Simulation summary

According to DFT-PBEsol, Nb2Ni2Zn3 (C2/m) has an atomic volume of 14 Å3/atom.
According to DFT-PBEsol, Ni3In (P63/mmc) (spins alternating (0001) planes) has an electronic density of states near the Fermi level (within about 0.2 eV) of 1.411 states/eV per atom, a largest single-site spin moment (m_max) of 0.000 μ_B and an E − E(FM start) of 2.52 meV per Ni atom.
According to AM05, Nb2C (Pnma) has an electronic density of states near the Fermi level (within about 0.4 eV) of 0.475 states/eV per atom.
According to DFT (LDA), SrMoS3 (Pm-3m) (at 4.5 GPa) has an electronic density of states near the Fermi level (within about 0.2 eV) of 0.464 states/eV per atom.
At the r2SCAN+rVV10 level, PbBi2S4 (R-3m) (-2% biaxial strain in the (0001) plane) shows a computed electronic band gap of 1.1 eV.
According to DFT-HSE06, Li4RhO4 (I4/m) (remark: doubtful) has a harmonic average of the effective mass of holes over crystal directions of 1.428 m_0.
According to DFT-PBEsol, K2Ga2As3 (P21/c) (+1.5% uniaxial strain along [100]) (remark: without LO-TO splitting) has a highest optical phonon frequency at Γ of 250 1/cm.
At the DFT-HSE06 level, monoclinic ZnWO4 shows a computed electronic band gap of 4.5 eV.